Calculated properties

| Compound | Symmetry | System | Theory | Remark | Result |
|---|---|---|---|---|---|
| monoclinic ZnGa$_2$Se$_2$S$_2$ | C2, No. 5 | - | r2SCAN meta-GGA | - | rms displacement of Zn along the a axis at 298 K 0.105 Å; rms vibrational amplitude of Zn in the b direction at 298 K 0.113 Å; r.m.s. amplitude of thermal vibration of Zn along the c-axis at T = 298 K 0.108 Å; rms displacement of Ga along the a axis at 298 K 0.096 Å; rms vibrational amplitude of Ga in the b direction at 298 K 0.094 Å; r.m.s. amplitude of thermal vibration of Ga along the c-axis at T = 298 K 0.098 Å |
| orthorhombic AgMgVO$_4$ | Pnma, No. 62 | point defect Si$_\text{V}$, in equilibrium with the host's decomposition products | r2SCAN with HSE06 band edges | further charges may be stable | midgap formation energy 0.39 eV |
| cubic Ho$_4$IrIn | F$\bar{4}$3m, No. 216 | 193Ir Mössbauer spectrum | r2SCAN meta-GGA | - | quadrupole splitting (QS) at the Ir site 4.42 mm/s; electric field gradient (EFG) V$_{zz}$ at iridium nuclei 28.7 ×10²¹ V/m²; asymmetry parameter of the electric field gradient at Ir 0.00 |
| tetragonal Ti$_2$Co$_2$Ag | P4/mbm, No. 127 | - | r2SCAN meta-GGA | - | energy of the lowest competing magnetic order relative to the lowest altermagnetic order 2.4 meV per magnetic atom |
| monoclinic YPd$_4$Pt | C2/m, No. 12 | - | r2SCAN meta-GGA | - | electric field gradient (EFG) V$_{zz}$ at platinum nuclei 20.3 ×10²¹ V/m²; asymmetry parameter of the electric field gradient at Pt 0.05 |
| roterbärite (BiCuPdSe$_3$) | - | point defect Ni$_\text{Cu}$ | HSE06 hybrid DFT | - | trap level E$_t$ − E$_v$ (+1/0) 0.68 eV; donor ionization energy (+1/0) 0.32 eV |
| monoclinic PaTiO$_4$ | P2/c, No. 13 | - | r2SCAN shifted to the HSE06 gap | - | n at 589 nm 1.87 |
| InAsO4·H2O | P-1 | at 300 K | r2SCAN meta-GGA | - | κ-weighted median phonon relaxation time 11 ps |
| hexagonal PrNiZn | P$\bar{6}$2m, No. 189 | point defect V$_\text{Zn}$ (q = 0), Zn-rich | r2SCAN meta-GGA | - | formation energy before relaxation 1.64 eV |
| orthorhombic ErPtSi | Pnma, No. 62 | - | r2SCAN meta-GGA | - | electric field gradient (EFG) V$_{zz}$ at platinum nuclei 16.4 ×10²¹ V/m²; asymmetry parameter of the electric field gradient at Pt 0.22 |
| triclinic Fe(SO$_4$)$_2$ | P$\bar{1}$, No. 2 | - | r2SCAN+rVV10 | - | E$_{form}$ -1.33 eV/atom |
| wurtzite-stannite Cu$_2$HgGeS$_4$ | Pmn2$_1$, No. 31 | - | r2SCAN meta-GGA | - | electric field gradient (EFG) V$_{zz}$ at mercury nuclei 5.30 ×10²¹ V/m²; asymmetry parameter of the electric field gradient at Hg 0.64 |
| Fm$\bar{3}$m Pb(111)/Pbca PdSe$_2$(001) interface | - | - | r2SCAN+rVV10 with HSE06 band edges | this method failed a lab check: a barrier's change between two metals on one substrate | Schottky barrier height for electrons 0.16 eV |
| monoclinic Ca$_3$PaPu$_2$N$_6$ | C2/m, No. 12 | - | HSE06 hybrid DFT | - | calculated band gap 0.77 eV |
| orthorhombic Rb$_2$Pt$_3$S$_4$ | Fmmm, No. 69 | - | r2SCAN+rVV10 | - | rms displacement of Rb along the a axis at 298 K 0.166 Å; rms vibrational amplitude of Rb in the b direction at 298 K 0.167 Å; r.m.s. amplitude of thermal vibration of Rb along the c-axis at T = 298 K 0.146 Å; rms displacement of Pt along the a axis at 298 K 0.117 Å; rms vibrational amplitude of Pt in the b direction at 298 K 0.105 Å; r.m.s. amplitude of thermal vibration of Pt along the c-axis at T = 298 K 0.127 Å |
| orthorhombic NiPd$_4$Pt$_2$ | Cmmm, No. 65 | - | r2SCAN + SOC | - | m$_L$(Pt) with spins along the a direction 0.028 μB; m$_L$(Pt) with spins along the c direction 0.021 μB |
| I4$_1$md NbAs(001)/P4/nmm NaMgAs(001) interface | - | - | r2SCAN+rVV10 | this method failed a lab check: work of separation | ideal work of separation 0.44 J m⁻² |
| trigonal Ag$_2$ScInO$_4$ | P$\bar{3}$m1, No. 164 | point defect Mg$_\text{Sc}$, in equilibrium with the host's decomposition products | r2SCAN with HSE06 band edges | further charges may be stable | midgap formation energy 0.63 eV |
| trigonal PbMgMnCl$_6$ | P$\bar{3}$1c, No. 163 | - | r2SCAN + SOC | - | m$_L$(Mn) with spins along the c direction 0.005 μB; Mn orbital magnetic moment (spin quantization axis along [1 $\bar{1}$ 0]) 0.005 μB |
| orthorhombic Ta$_6$VMn$_5$ | Cmmm, No. 65 | - | r2SCAN meta-GGA | - | Curie temperature 162 K; spin-wave bandwidth 206 meV |
| Rb2Cu3Br8 | P-1 | - | r2SCAN+rVV10 | - | electron density-of-states effective mass 6.9 m0; conduction-band effective DOS at room temperature 4.6e+20 cm^-3; energy offset of the next same-spin conduction band 0.00 eV; hole effective mass 3.5 m0; hole DOS mass m$_{dh}$ 4.0 m0; VB effective density of states at room temperature 2e+20 cm^-3 |
| tetragonal LaIrGa$_6$ | P4/mmm, No. 123 | - | r2SCAN meta-GGA | - | electric field gradient (EFG) V$_{zz}$ at iridium nuclei 6.03 ×10²¹ V/m²; asymmetry parameter of the electric field gradient at Ir 0.00 |
| Ba2Si3O8 | P21 | La on Ba's site, site 2a at 0.08 0 0.11, in the growth that favours it most | r2SCAN with HSE06 band edges | further charges may be stable | E$_f$(q = +1, E$_F$ = E$_{VBM}$) -3.60 eV |
| orthorhombic CaB$_2$S$_4$ | Pbcn, No. 60 | 300 K | r2SCAN meta-GGA | - | τ$_{median}$ of heat carriers along the axis of smallest κ 3.4 ps |
| tetragonal palladium sulfide | - | point defect V$_\text{Pd}$, Wyckoff position 4j (0.47, 0.26, 0) | HSE06 hybrid DFT | further charges may be stable | trap level E$_t$ − E$_v$ (+2/0) 0.23 eV; trap depth E$_c$ − E$_t$ (+2/0) 0.62 eV; acceptor ionization energy (0/−1) 0.45 eV; trap depth E$_c$ − E$_t$ (0/−1) 0.40 eV; trap level E$_t$ − E$_v$ (−1/−2) 0.61 eV; trap depth E$_c$ − E$_t$ (−1/−2) 0.24 eV |
| tetragonal Sr$_2$CrNpO$_6$ | I4/m, No. 87 | - | r2SCAN+U | - | magnitude of the spin contribution to the chromium magnetic moment in the presence of SOC 2.41 μB; magnitude of the spin contribution to the neptunium magnetic moment in the presence of SOC 1.61 μB |
| hexagonal beryllium oxide | P6$_3$mc, No. 186 | V$_\text{O}$-mediated N$_\text{O}$ diffusion, wurtzite, -1 charge state | r2SCAN meta-GGA | only the highest hops were relaxed with spin polarisation | E$_m$ (along [1 $\bar{1}$ 0] and possibly other directions) 5.07 eV |
| K3Na2IrO6 | C2/m | - | r2SCAN meta-GGA | - | Curie temperature 90 K; spin wave stiffness D 118 meV Å²; exchange stiffness constant 0.55 pJ/m |
| monoclinic Rb$_6$I$_5$ | C2/m, No. 12 | - | r2SCAN+rVV10 | - | energy above the hull (EAH) 30 meV atom⁻¹; cohesion energy 2.64 eV/atom; density ρ 3.28 g/cm^3; ΔE$_f$ with SOC -1.512 eV/atom |
| trigonal Ti$_3$Fe$_8$Pt | P3m1, No. 156 | - | r2SCAN meta-GGA | - | electric field gradient (EFG) V$_{zz}$ at platinum nuclei -1.09 ×10²¹ V/m²; asymmetry parameter of the electric field gradient at Pt 0.00 |
| triclinic Ag$_2$MnAuCl$_8$ | P$\bar{1}$, No. 2 | - | r2SCAN+U | - | electric field gradient (EFG) V$_{zz}$ at gold nuclei -6.20 ×10²¹ V/m²; asymmetry parameter of the electric field gradient at Au 0.56; Au quadrupolar coupling constant C$_Q$ (absolute value) 81.9 MHz; highest ν$_{NQR}$(Au) 43.1 MHz |
| CaLaIr4 | F-43m | - | r2SCAN meta-GGA | - | electric field gradient (EFG) V$_{zz}$ at iridium nuclei -22.7 ×10²¹ V/m²; asymmetry parameter of the electric field gradient at Ir 0.00; Ir quadrupolar coupling constant C$_Q$ (absolute value) 449 MHz; highest ν$_{NQR}$(Ir) 224 MHz |